* BaSiF6 (R-3m, #166), Cr_Si center: r2SCAN with HSE06 band edges ε(+/2+) − E_v 0.26 eV
* ZnTaO3F (P-1, #2), V_O center, Wyckoff 2i, at 0.24 0.31 0.5 in direct coordinates: r2SCAN with HSE06 band edges (remark: further charges may be stable) ε(2-/-) − E_v 5.84 eV, E_c − ε(2-/-) 0.13 eV
* GeAsSe (C2/m, #12), V_As center: HSE06 hybrid DFT ε(0/+) − E_v 0.26 eV, E_c − ε(0/+) 0.83 eV, ε(-/0) − E_v 0.46 eV, E_c − ε(-/0) 0.62 eV
* Sr2GaNbO6 (I4/m, #87), W_Nb center: r2SCAN with HSE06 band edges (remark: further charges may be stable) ε(0/+) − E_v 4.05 eV, E_c − ε(0/+) 0.91 eV, ε(-/0) − E_v 4.46 eV, E_c − ε(-/0) 0.50 eV
* diamond cubic Si (Fd-3m, #227), In_Si–Sn_Si: HSE06 hybrid DFT (remark: at or just beyond a band edge in HSE06) ε(0/+) − E_v -0.02 eV, E_c − ε(0/+) 1.16 eV
* wurtzite InN (P63mc), interstitial N: r2SCAN with HSE06 band edges (remark: further charges may be stable) ε(2+/3+) − E_v 0.22 eV, E_c − ε(2+/3+) 0.45 eV, E_c − ε(+/2+) 0.09 eV
* AgBiF4 (P4/mmm), V on Bi's site: r2SCAN with HSE06 band edges (remark: further charges may be stable) ε(+/2+) − E_v 1.16 eV, ε(0/+) − E_v 2.22 eV, E_c − ε(0/+) 1.59 eV
* BiScO4 (Cmmm), interstitial O: r2SCAN with HSE06 band edges ε(+/2+) − E_v 0.05 eV
* MgTi2O2(PO4)2 (P21/c, #14), vanadium on the Mg site: r2SCAN with HSE06 band edges (remark: further charges may be stable) ε(2+/3+) − E_v 1.12 eV, E_c − ε(2+/3+) 3.94 eV, ε(+/2+) − E_v 2.36 eV, E_c − ε(+/2+) 2.70 eV, ε(0/+) − E_v 3.60 eV, E_c − ε(0/+) 1.47 eV
* Ag2CdSnSe3S (Cm), Se vacancy, site 2a at 0.63 0 0.23: HSE06 hybrid DFT (remark: further charges may be stable) ε(0/2+) − E_v 0.15 eV, E_c − ε(0/2+) 0.67 eV
* PtSi3P2 (P1), Pt vacancy, site 1a at 0 0 0: HSE06 hybrid DFT ε(-/0) − E_v 0.57 eV, E_c − ε(-/0) 0.45 eV, ε(2-/-) − E_v 0.93 eV, E_c − ε(2-/-) 0.09 eV
* quartz (SiO2) (P3221, #154), F_O–N_O: r2SCAN meta-GGA (remark: F_O–N_O(+1) is lower with its parts further apart; F_O–N_O(0) is lower with its parts further apart) ε(0/+) − E_v 1.43 eV
* Pb3ZrTi2O9 (Pmm2, #25), V_Ti center: r2SCAN with HSE06 band edges ε(4-/0) − E_v 0.61 eV, E_c − ε(4-/0) 2.77 eV
* fluorite CaF2, vanadium on the Ca site: DD-RSH-CAM ε(2+/3+) − E_v 2.36 eV
* rock-salt PbTe (Fm-3m, #225), F_Te center: HSE06 hybrid DFT ε(-/+) − E_v 0.99 eV, E_c − ε(-/+) 0.16 eV
* B6P (R-3m), O on P's site: HSE06 hybrid DFT ε(0/+) − E_v 0.36 eV, E_c − ε(0/+) 2.85 eV, ε(-/0) − E_v 2.17 eV, E_c − ε(-/0) 1.05 eV